ωB97M-V//ωB97X-D3(BJ) predicts that the gas-phase dissociation NbCl5(thf) → NbCl5 + THF (thf: tetrahydrofuran) (remark: not checked against measurements) has a bond dissociation energy at 0 K of 1.01 eV.